Simulation summary

We ran r2SCAN+U on Hf2TiO6 [P21/c] and found that its net moment is 0.0 μB/atom.

When Ti4Ag4SiC2 [P63/mmc, No. 194] (no spin) is calculated with DFT (r2SCAN), the energy of formation is -0.5 eV/atom.